RbGdO2 in R-3m, rhombohedral by r2SCAN+rVV10 -> mass per unit volume 6.53 g/cc, decomposition energy ΔE_d (compound minus competing phases) -131 meV atom⁻¹, crystal binding energy relative to isolated atoms 5.63 eV/atom
Ir2Zn2B in Immm, orthorhombic by BEEF-vdW -> mass per unit volume 12.61 g/cc, decomposition energy ΔE_d (compound minus competing phases) 15 meV atom⁻¹, Fermi-level density of states 0.22 per eV per atom
Ca3Au4(BF4)2F24 in P3, trigonal by r2SCAN+rVV10 -> mass per unit volume 4.22 g/cc, decomposition energy ΔE_d (compound minus competing phases) 27 meV atom⁻¹, crystal binding energy relative to isolated atoms 3.68 eV/atom
B3ON2F in P21 by r2SCAN+rVV10 -> mass per unit volume 2.22 g/cc, decomposition energy ΔE_d (compound minus competing phases) 27 meV atom⁻¹, crystal binding energy relative to isolated atoms 6.58 eV/atom